First-principles data

formula, symmetry, case, measured, theory, remark, formation energy per atom [eV atom⁻¹]
YTeCl, P63mc, -, -, rSCAN, doubtful: it includes the strain energy of another functional's geometry, -1.99
2H-NbS2, -, "ultrathin sheet, 1 layer", -, r²SCAN+D3(BJ), -, -1.19
Ge2TiSiN4O2, P1, -, -, SevenNet-l3i5 (machine-learned potential), -, -1.13
Fe3NiB2, Fmm2, -, -, revPBE, doubtful: it includes the strain energy of another functional's geometry, -0.23
ScInAl2Zn2O8, Pm, -, -, SevenNet-l3i5 (machine-learned potential), -, -2.38
PtSeTe, P3m1, -, -, r2SCAN meta-GGA, doubtful: it includes the strain energy of another functional's geometry, -0.41
Sc3YAl2N6, C2, -, -, DFT (PBE), -, -1.47
GeCSi10, Cm, -, -, DFT (PBEsol), doubtful: it includes the strain energy of another functional's geometry, 0.10
ZrPtSi, F-43m, -, -, DFT (PBE), -, -1.03
Ta2NbIr, Fm-3m, -, -, r2SCAN meta-GGA, -, -0.45
CGeSi4, Imm2, -, -, PET-OMAD-S (machine-learned potential), -, 0.22
Hf3TeSe2S3, -, ultrathin sheet, -, MACE-MPA-0 (machine-learned potential), -, -1.39
SnSb2Te4, R-3m, -, "formation enthalpy -0.2079 eV/atom (298 K, EMF)", DFT-LDA, doubtful: it includes the strain energy of another functional's geometry, -0.15
matlockite (PbFCl), -, -, formation enthalpy -534.7 kJ/mol (298 K), PET-MAD-S 1.6 (machine-learned potential), -, -2.06
Cd3WN4, Pmn2_1, -, -, DFT-LDA, doubtful: it includes the strain energy of another functional's geometry, -0.36
Ca3PbI8, P-3m1, -, -, PET-MAD-S 1.6+D3(BJ) (machine-learned potential), -, -1.84